## VTaO5 [Pm, #6]
LDA results
lattice parameter a: 3.739 Å
lattice parameter b: 3.604 Å
lattice parameter c: 6.290 Å
average of the 6 shortest interatomic distances from the V site: 1.882 Å

## Cd2SeTe [R3m]
CHGNet 0.3.0 (machine-learned potential) results
softest optical mode frequency at q = 0 (negative if unstable): 13.95 cm⁻¹

## Zr2LaKO6 [P4/mmm, #123]
optB88-vdW results
computed VBM–CBM gap: 3.0 eV

## NbTaO5 [Pmn2_1, #31], +0.75% biaxial strain in the (010) plane
PET-MAD-S 1.6+D3(BJ) (machine-learned potential) results
E_strained − E_unstrained: 2.103 meV/atom
mean in-plane normal stress in the tension-positive convention: 3.153 GPa

## TiNiGeV [Pmn2_1, #31]
PBEsol results
formation energy from the elements: -0.4 eV atom⁻¹

## GaScO3 [Cm, #8], -0.8% biaxial strain in the (010) plane
r2SCAN results
lattice parameter a: 11.74 Å
lattice parameter b: 3.107 Å
lattice parameter c: 6.357 Å
density ρ: 4.865 g/cm3
average nearest-neighbor distance: 1.935 Å
minimum first-shell distance around Ga: 1.855 Å

## SnHf3O8 [Pm-3m, #221]
PBE results
remark: doubtful: it includes the strain energy of another functional's geometry
formation energy from the elements: -2.9 eV atom⁻¹

## Bi3In2Ag2Au3 [C2/m, #12]
PBEsol results
lattice parameter a: 14.34 Å
lattice parameter b: 4.389 Å
lattice parameter c: 10.33 Å
density ρ: 11.67 g/cm3
average nearest-neighbor distance: 2.820 Å
interaxial angle β in the conventional cell: 133.3 deg